Compound  Space group  System  Functional  Remark  Result
CuCNSe  R3m, no. 160  -  revTPSS  -  hole mass (harmonic mean over directions) 0.563 m_e
Sr4BiSbBr2  P2/m, no. 10  1 + 1 superlattice  mBEEF  -  hole mass (harmonic mean over directions) 0.561 m_e
PdAg2Au2  Pmmn  2 + 2 superlattice  HSE06  -  theoretical band gap 0.00 eV
MoWB  P4/nbm, no. 125  2 + 2 superlattice  PBEsol  -  theoretical band gap 0.00 eV
NaCaSb  F-43m, no. 216  -  GW (G0W0 from r2SCAN)  -  theoretical band gap 2.62 eV
Sr4CdInSi2  Pmm2  1 + 1 superlattice  r2SCAN-L  -  density of states within about 0.4 eV of the Fermi level 0.592 states/eV per atom
HfZrTi2Ge2  P4mm  1 + 1 superlattice  rMS-RPBEl  -  theoretical band gap 0.00 eV
Mo2CoNi  I4/mmm, no. 139  -  SevenNet-l3i5 (machine-learned potential)  -  formation energy 0.05 eV per atom
Hf2Zr4Pt3Rh3  Pmmm, no. 47  1 + 1 superlattice  PBEsol  -  volume 18.0 Å³ per atom
La2Lu2Si2O  I4/mmm, no. 139  -  SevenNet-l3i5 (machine-learned potential)  -  bulk modulus 93 GPa
PtAuAg2  R-3m, no. 166  1 + 1 superlattice  EAM (force field)  -  shear modulus (Hill average) 41.78 GPa; Young's modulus (Hill average) 115.1 GPa; elastic constant C11 260.2 GPa; elastic constant C12 148.8 GPa; elastic constant C13 107.5 GPa; elastic constant C33 189.8 GPa
NiO2  -  isolated sheet, two layers, parallel, O over Ni  HISS  -  theoretical band gap 3.59 eV
L12 SnNi3  -  -  WC  -  density of states within about 0.4 eV of the Fermi level 0.853 states/eV per atom
La2NiCuAs2  P-6m2, no. 187  -  r2SCAN+rVV10  -  formation energy -1.13 eV per atom
MgNd2CoCd  P4/mmm, no. 123  -  PBEsol  -  density of states within about 0.4 eV of the Fermi level 2.773 states/eV per atom; spin polarisation near the Fermi level 75.86 %; largest spin moment on one atom 3.122 μB
NaLiTiCrSe4  P2/m, no. 10  1 + 1 superlattice  MACE-MPA-0 (machine-learned potential)  -  shear modulus (Hill average) 26.69 GPa; Young's modulus (Hill average) 67.42 GPa; highest zone-centre vibration of the computed cell 250.0 cm⁻¹; Poisson's ratio (Hill average) 0.263; longitudinal speed of sound in a polycrystal 4.258 km/s; transverse speed of sound in a polycrystal 2.414 km/s
In3GaTeSeS2  Pm, no. 6  3 + 3 superlattice  PBEsol  -  mean distance from Se to its 3 nearest neighbours 2.634 Å; mean distance from Te to its 3 nearest neighbours 2.760 Å
Ir2SnGe  P-3m1, no. 164  4 + 4 superlattice  r2SCAN  -  density of states within about 0.4 eV of the Fermi level 0.366 states/eV per atom
RuBC  Pmm2, no. 25  1 + 1 superlattice  MACE-MPA-0 (machine-learned potential)  -  formation energy 0.27 eV per atom
ZnHfO3  R3c, no. 161  -  HSE06  -  mean electron effective mass 0.40 electron masses
TaNbTe4  P3m1, no. 156  4 + 4 superlattice  HSEsol  -  theoretical band gap 0.00 eV
VC  P63/mmc, no. 194  -  PBEsol  -  density of states within about 0.4 eV of the Fermi level 0.768 states/eV per atom; largest spin moment on one atom 0.004 μB; spin polarisation near the Fermi level 2.01 %
MgCdZnHgSe4  Pmm2, no. 25  1 + 1 superlattice  r2SCAN  -  formation energy -0.81 eV per atom
Cd2SiGeN4  I-4, no. 82  1 + 1 superlattice  PBEsol+D3(BJ)  -  mean electron effective mass 0.21 electron masses
BaAg2SbAs  I4mm, no. 107  3 + 3 superlattice  PBEsol  -  density of states within about 0.4 eV of the Fermi level 0.357 states/eV per atom
Ru2Co2Cu2AlGa  P4mm  2 + 2 superlattice  PBEsol+DMFT  -  largest lasting moment of a d shell in the paramagnet 0.594 μB; largest instantaneous moment of a d shell 1.529 μB; mass enhancement of the quasiparticles 1.644
ZrVPt4Ga2  P-6m2, no. 187  1 + 1 superlattice  r2SCAN  -  theoretical band gap 0.00 eV
Ni2In3  P-3m1  -  HISS  -  theoretical band gap 0.00 eV
YScC3N6  Cm, no. 8  1 + 1 superlattice  r2SCAN  doubtful  hole mass (harmonic mean over directions) 1.401 m_e
MnFeCo6Ga4  Cmmm, no. 65  1 + 1 superlattice  PET-OMat-S (machine-learned potential)  -  formation energy -0.22 eV per atom
Mo2AsP  Pmm2, no. 25  2 + 2 superlattice  PBEsol  -  density of states within about 0.4 eV of the Fermi level 0.445 states/eV per atom
MoPt3  Pm-3m, no. 221  -  PBEsol  -  density of states within about 0.4 eV of the Fermi level 1.118 states/eV per atom; spin polarisation near the Fermi level 14.32 %; largest spin moment on one atom 1.219 μB